DFT results

formula; symmetry; theory; remark; energy of mixing from Pt2CuAl and Ru2CuAl in the P4/mmm structure [meV/atom]
intermetallic Ru3PtCu2Al2; Fmmm, #69; WC; doubtful: it includes the strain energy of another functional's geometry; 20.79